Calculated properties

| formula | space group | case | functional | lowest barrier to long-range interstitial Cu migration with the HSE06 hybrid functional [eV] |
|---|---|---|---|---|
| Al10Mg3Gd12Si6O48 | No. 148 | ion: Cu, by: interstitial, directions: 1 | a search for hops corrected in HSE06 (with a learned potential, which alone relaxed some or all structures) | 3.93 |